{"compound": "La2Ni4GaSi3", "space_group": "P-4m2, no. 115", "method": "DFT (r2SCAN)", "density of states within about 0.4 eV of the Fermi level [states/eV per atom]": 0.665}